DFT results

- amorphous Si2N2O, one Ar atom, at one cell's bottleneck, in a ring of 6 Si, 2 N and 4 O atoms, centred 1.97 Å from the nearest atom of the undisturbed glass, closest contact Ar to N 2.38 Å: r2SCAN+rVV10 (remark: a learned potential made the glass) length of the hop over the barrier 5.6 Å, largest net move of an atom of the glass in the hop over the barrier 0.2 Å, barrier of that single hop from its shallower side (at coarser settings) 1.82 eV, barrier of that single hop from its deeper side (at coarser settings) 4.10 eV
- hydrogenated amorphous carbon (a-C:H) with 36% H (modelled as C96H54), one NH3 molecule, at one cell's bottleneck, in a ring of 21 C atoms, centred 1.25 Å from the nearest atom of the undisturbed glass, closest contact H to H 1.65 Å: r2SCAN+rVV10 (remark: the glass is a bond-switching model; for the intact gas, which may also react with the glass) length of the hop over the barrier 5.0 Å, largest net move of an atom of the glass in the hop over the barrier 0.3 Å, barrier of that single hop from its shallower side (at coarser settings) 1.26 eV, barrier of that single hop from its deeper side (at coarser settings) 1.91 eV
- densified amorphous SiO2, one Kr atom, at one cell's bottleneck, in a ring of 9 Si and 9 O atoms, centred 1.43 Å from the nearest atom of the undisturbed glass, closest contact Kr to O 2.59 Å: r2SCAN+rVV10 (remark: the glass is a bond-switching model) length of the hop over the barrier 7.7 Å, largest net move of an atom of the glass in the hop over the barrier 0.4 Å, barrier of that single hop from its shallower side (at coarser settings) 3.06 eV, barrier of that single hop from its deeper side (at coarser settings) 3.10 eV